Li3FeO4 (P2/c) / r2SCAN+U / net moment 0.00 μB per atom
LaYSc2O6 (Pmc21) / r²SCAN / volume 12.8 Å³ per atom
CuSe (P-3m1) / r2SCAN+rVV10 / energy of formation -0.15 eV per atom [lab value: CuSe (P63/mmc): formation enthalpy -0.205 eV/atom (298 K)]
Mo2N4Zn3 (No. 157) / r²SCAN / net moment 0.00 μB per atom
BeCd2O3 (No. 113) / r²SCAN / net moment 0.00 μB per atom
BiNaO6Tc2 (No. 155), bands: r2scan, kelvin: 600 / r2SCAN+DMFT on the frontier bands at 600 K / instantaneous local moment along one axis by DMFT on the frontier bands 2.87 μB
ordered W0.8Mo0.2 (No. 87) / r²SCAN / energy of formation 0.00 eV per atom
O4Pb2Ru (No. 135) / r²SCAN / density 8.30 g/cm³ / energy above competing phases 26 meV/atom / cohesive energy 4.54 eV/atom
Sr2YSnN3 (I-42m) / r²SCAN / energy of formation -0.94 eV per atom
RuSeZr (No. 216) / r²SCAN / net moment 0.00 μB per atom
CoGe2Ni2 (No. 51) / r²SCAN (remark: the magnetic order is undecided) / largest atomic moment 0.27 μB / magnetisation 0.00 T / size of the spin polarisation at Fermi level 0.00 % / lead of parallel spins over the best other order -2 meV per magnetic atom
Cs4H2I3P (No. 42), (113) slab / r²SCAN / surface energy 0.15 J/m²